{"compound": "monoclinic Cs4InSn2Bi", "space_group": "#15", "method": "r²SCAN", "magnetic moment [μB/atom]": 0.00}